Calculated properties

CrZrF6 (space group I4/mmm) was studied in HSE06, where its theoretical direct gap E_g^dir equals 3.83 eV.

Within HSE06, LaYO3 (space group Imma) is found to have a theoretical direct gap E_g^dir of 5.21 eV and a theoretical band-gap energy (incl. SOC) of 5.21 eV.

Within HSE06, CsRbSiTeSe2 (space group C2/m) is found to have a theoretical direct gap E_g^dir of 2.71 eV, a theoretical band-gap energy (incl. SOC) of 2.43 eV and a theoretical spin-orbit-corrected direct band-gap energy of 2.56 eV.

TlHg2TcF6 (space group P21/m) was studied in r²SCAN+rVV10, where its theoretical direct gap E_g^dir equals 0.14 eV and its theoretical band-gap energy (incl. SOC) equals 0.15 eV.

Within HSE06, Sr2Ru7O18 (space group P-1) is found to have a theoretical direct gap E_g^dir of 1.15 eV.

MgPtO3 (space group Cmcm) was studied in HSE06, where its theoretical direct gap E_g^dir equals 3.61 eV, its theoretical band-gap energy (incl. SOC) equals 3.36 eV and its theoretical spin-orbit-corrected direct band-gap energy equals 3.65 eV.

Within HSE06, EuB2Se4 (space group I422) is found to have a theoretical direct gap E_g^dir of 1.89 eV.

C16H10S2 (space group P-1) was studied in HSE06, where its theoretical direct gap E_g^dir equals 3.71 eV and its theoretical band-gap energy (incl. SOC) equals 3.69 eV.